Computed values

According to DFT-PBEsol, phosphorus at the oxygen position (next to 1 Ga and 3 In) in rhombohedral GaZnInO4 (R3m, no. 160) (on 1 of 16 sublattice sites) (remark: doubtful) has a substitution energy of 6.34 eV. At the DFT-PBEsol level, Ti substituting for Sc (site 1 of 2) in Sc3AlN4 (R-3m) (1 in 12) shows a substitution energy of 0.14 eV. At the DFT-PBEsol level, Zn substituting for Ga in wurtzite GaN (P63mc) (1 in 18) shows a substitution energy of 2.45 eV. According to DFT-PBEsol, carbon at the germanium position (site 4 of 5) in orthorhombic ordered Si0.125Ge0.875 (Amm2, no. 38) (on 1 of 28 sublattice sites) has a substitution energy of 2.13 eV. At the DFT (r2SCAN) level, antimony at the niobium position in hexagonal ordered HfTa1.5Nb0.5N3 (P-6m2, no. 187) (on 1 of 4 sublattice sites) (remark: doubtful: it includes the strain energy of another functional's geometry) shows a substitution energy of 7.14 eV. At the MACE-MPA-0 (machine-learned potential) level, tungsten at the titanium position (next to 4 C and 2 N) in tetragonal Ti2CN (P4/mmm, no. 123) (on 1 of 16 sublattice sites) shows a substitution energy of 1.78 eV. According to DFT-PBE, Sb substituting for Se in Ge3SSeTe (Cm) (1 in 4) has a substitution energy of 1.13 eV. At the DFT (r2SCAN) level, bismuth at the germanium position (site 3 of 3) in monoclinic ordered Sn0.5Si2Ge1.5C (Cm, no. 8) (on 1 of 9 sublattice sites) shows a substitution energy of 1.82 eV.